{"compound": "CdIrSn2", "space_group": "Cmcm", "method": "PBEsol", "N(E) within ~0.2 eV of EF [states/eV per atom]": 0.344}
{"compound": "Cd5Mg3S7Te", "space_group": "Cm", "method": "HSE06", "calculated Eg [eV]": 2.4}
{"compound": "Ti6PdSn", "space_group": "P3", "method": "PBEsol", "E_f [eV atom⁻¹]": -0.4}
{"compound": "C26H26S2", "space_group": "P-1", "system": "at 4 GPa", "method": "LDA", "calculated Eg [eV]": 2.0}
{"compound": "Ca2Ag5Al2", "space_group": "P4/mmm", "method": "LDA", "remark": "doubtful", "N(E) within ~0.2 eV of EF [states/eV per atom]": 0.450}
{"compound": "strontium hafnium oxide (SrHfO3)", "space_group": "Cmcm", "system": "-1% uniaxial deformation along [100]", "method": "HSE06", "volume [Å³/atom]": 21}
{"compound": "InSiP", "space_group": "R3m", "method": "BLYP", "E_f [eV atom⁻¹]": -0.1}
{"compound": "BaAg2SiO3Se", "space_group": "Cmm2", "method": "revPBE0", "calculated direct band gap [eV]": 2.443}
{"compound": "TaNbP2", "space_group": "Pc", "method": "LAK", "volume [Å³/atom]": 16}
{"compound": "Pd2S", "space_group": "P63/mmc", "method": "PBEsol", "E_f [eV atom⁻¹]": -0.2}
{"compound": "SrZnOTe", "space_group": "P63mc", "method": "PBEsol", "E_f [eV atom⁻¹]": -1.7}
{"compound": "ScCr2AlO6", "space_group": "R3", "method": "MACE-MPA-0+D3(BJ) (machine-learned potential)", "bulk modulus [GPa]": 215}